Calculated properties

HSE06 hybrid DFT run on Cd4ZnTe5 in R3m finished: calculated min. direct gap = 1.57 eV; vs measured: Cd0.8Zn0.2Te (alloy, F-43m): optical gap = 1.57 eV (300 K, transmission cut-on energy, optical transmission)